Simulation summary

formula & case & method & remark & result & observed \\
\hline
Al2O3 on Si(001) & model's 4 O atoms bonded to two Si in the amorphous Al2O3 in a stack & PBEsol on HSE06 geometries & atoms' shifts narrowly missed their lab check; one small model of the interface & mean initial-state O 1s binding energy shift relative to the average in the amorphous Al$_{2}$O$_{3}$ interior 0.46 eV; minimum initial-state O 1s core-level shift relative to the mean line inside the amorphous Al$_{2}$O$_{3}$ 0.29 eV; upper end of the range of initial-state O 1s binding-energy shifts from the average line inside the a-Al$_{2}$O$_{3}$ 0.59 eV & - \\
am-InGaZnO$_{4}$ & O atom (bonded to 2 In and 2 Zn; 3.35 Å from the defect) at interstitial H (charge -1; as a hydroxyl; nearest metals Ga at 2.4 Å, Ga at 2.4 Å, Zn at 2.6 Å, Zn at 3.1 Å and Zn at 3.1 Å) & DFT (r2SCAN) & not checked against measurements; a learned potential made the glass; metals trap two of the electrons, and in HSE06 such forms are almost never as stable as charge +1; includes a lasting rearrangement of the glass; without the cell's charged background, about 0.2 eV higher per unit of positive charge; with the core hole its sign may differ & initial-state O 1s core-level shift (CLS) from the mean O binding energy in the defect-free film 0.23 eV; initial-state O 1s core-level binding energy shift relative to the same atom in the defect-free structure 0.01 eV & - \\
Si & S substitutional, net spin 0 μB at charge +2 and 1 μB at charge +1 & DFT (r2SCAN) & this method missed its lab check & (+2/+1) thermodynamic transition level above the valence band edge 0.21 eV; (+2/+1) thermodynamic transition level below the conduction band edge 0.56 eV & Si (Fd-3m): defect level below the conduction band = 0.3 eV (for S, double donor, first donor level, substitutional site), defect level below the conduction band = 0.59 eV (for S, double donor, S+ to S2+, substitutional) \\
amorphous phase of In-Ga-Zn-O with 1:3:2 cation stoichiometry & Ga atom (bonded to 4 O; 3.75 Å from the defect) at interstitial H (charge -1; as H on metal; nearest metals Ga at 1.6 Å, Ga at 2.5 Å, Zn at 2.8 Å, Zn at 2.9 Å and Zn at 3.4 Å) & DFT (r2SCAN) & such values missed their lab check; a learned potential made the glass; usually not the lowest form at this charge; includes a lasting rearrangement of the glass & C_Q(⁷¹Ga) -19.4 MHz; electric field gradient asymmetry parameter 0.62 & - \\